tetragonal BiTlLi₂O₄ (I-42m) | hybrid DFT (HSE06) | calculated direct gap E_g,dir: 2.858 eV | harmonic mean of the directional hole effective masses: 0.967 mₑ | c11: 179.0 GPa | c12: 67.04 GPa | c13: 58.25 GPa | c33: 46.61 GPa